Simulation summary

We ran PET-OMat-S (machine-learned potential) on B5 In2 P2 Sb5 (space group Cm) (remark: without LO-TO splitting) and found that its highest zone-center phonon frequency is 645 cm-1. We ran GGA-PBE on Ge1 Si1 (space group R-3m) (uniaxial strain ∥ [11-20]: +3%) and found that its energy relative to the unstrained cell is 7.976 meV/atom and its uniaxial stress, positive in tension is 3.807 GPa. When Ga2 S1 Te1 (space group R-3m) is calculated with vdW-DF-cx, the density of states at the Fermi level is 0.443 states/eV per atom and the mean Fermi velocity is 9.087 10⁵ m/s. When a sheet of CrNbS4 is calculated with GGA-PBE (remark: not the ground state), the work function is 5.7 eV. We ran GGA-PBEsol on silver orthovanadate (space group P-1) (under biaxial strain of +1% in the (001) plane) (remark: doubtful: it relaxed to a cell whose proportions differ from the given one's by over 8%) and found that its mean electron effective mass is 1.25 m_e. We ran LDA on C2 Hf2 N3 Nb3 (space group R3m) (6 GPa) and found that its density of states within about 0.2 eV of the Fermi level is 0.310 states/eV per atom. When Ge1 Hf1 O8 Si1 Sn1 (space group Imm2) is calculated with WC, the hole mass (harmonic mean over directions) is 1.529 m_e. When C2 Hf1 (space group P6/mmm) (cell parameters taken from HfB2) is calculated with GGA-PBE, the mean distance to the nearest neighbour is 2.049 Å and the mean distance from the C site to its 3 nearest neighbours is 1.815 Å. When B2 N1 P1 (space group P-4m2) is calculated with PET-OMAD-S (machine-learned potential) (remark: without LO-TO splitting), the highest zone-center phonon frequency is 904 cm-1. We ran LDA on S8 Ta1 W3 (space group Pmm2) (-3% biaxial strain in (010), no Poisson relaxation) and found that its density of states within about 0.4 eV of the Fermi level is 0.270 states/eV per atom. We ran GGA-PBEsol on N1 Nb1 Ta1 (space group P4/nmm) (under biaxial strain of +1% in the (110) plane) and found that its density of states within about 0.2 eV of the Fermi level is 0.579 states/eV per atom, its energy relative to the unstrained cell is 3.853 meV/atom and its mean in-plane stress, positive in tension is 4.745 GPa. We ran LDA on a sheet of Si4Ge2As3P3 (remark: doubtful) and found that its ionization energy is 5.6 eV. When GaBNP (space group P3m1) (on the lattice of AlBNP) is calculated with rSCAN, the computed smallest direct gap is 0.899 eV. We ran PET-OMAD-S (machine-learned potential) on BST50 (space group P4/mmm) (+1.5% strain along [001], no Poisson relaxation) (remark: without LO-TO splitting) and found that its highest zone-center phonon frequency is 656 cm-1. When a sheet of PbSnO2 is calculated with HSE, the computed band gap is 3.3 eV. We ran PET-OMat-S (machine-learned potential) on Au5Sn (space group R32) (-1.5% biaxial strain in the (0001) plane) and found that its energy relative to the unstrained cell is 2.496 meV/atom and its mean in-plane stress, positive in tension is -1.460 GPa. We ran GGA-PBEsol on Ba1 Ca1 O6 Sn2 (space group Amm2) (remark: without LO-TO splitting) and found that its highest zone-center phonon frequency is 763 cm-1. We ran GLLB-SC on GeSiO4 (space group C2221) (+2% uniaxial strain along [001]) and found that its computed band gap is 7.7 eV. When Sn4S5Se3 (space group Cm) (-3.6% uniaxial strain along [010]) is calculated with GGA-PBEsol, the longest distance from Se to its first shell of neighbours is 2.699 Å and the mean transverse strain is 0.787 %. We ran GGA-PBEsol on wurtzite silicon carbide (wurtzite starting geometry) and found that its energy relative to the R3m structure is -744.1 meV/atom. When Co1 Hf1 Ir2 Si4 (space group Pm) is calculated with PET-MAD-S 1.6 (machine-learned potential), the volume is 14 Å³/atom. When S2 Se1 Zn3 (space group P3m1) (P3m1 atomic arrangement with 17% mixed pairs) is calculated with r²SCAN, the energy relative to the P3m1 order with 33% unlike pairs is -0.204 meV/atom. We ran PET-OMat-S (machine-learned potential) on Hf1 N3 Ti1 Zr1 (space group P3m1) and found that its bulk modulus is 244 GPa. When Pb3ZrTi2O9 (space group P4/mmm) is calculated with SevenNet-l3i5 (machine-learned potential), the volume is 13 Å³/atom.